{"compound": "Ti2N", "space_group": "#136", "system": "chlorine trapped by the titanium vacancy, Cl coordinated by 5 Ti and 4 N", "method": "RPBE on rescaled r2SCAN geometries", "remark": "not checked against measurements; the lowest interstitial has a host atom off its site, which may take a high barrier to reach; in the undisturbed crystal it would dissolve less, bind to vacancies more strongly and perhaps move faster", "binding energy of interstitial chlorine to the vacancy excluding ZPE (positive for attraction) [eV]": 2.43, "Cl–vacancy binding energy (relative to interstitial Cl, positive for attraction, with r2SCAN ZPE correction) [eV]": 2.44}